Computed values

Q: What does DD-PBE0 on HSE06 geometries give for the S(O)–Vac(Ga) complex in beta-Ga2O3 (space group C2/m) (charge 0, spin 1/2, on the Ga site with 4 O at a mean 1.84 Å and the O site with 3 Ga at a mean 1.87 Å, about C1 symmetry, nucleus: S with 1 O at 1.60 Å and 1 Ga at 2.30 Å, part of the defect and with the most spin) (remark: a lower, rearranged state exists; the sign means little, as η is near 1)?
A: The C_Q(³³S) is -34.7 MHz.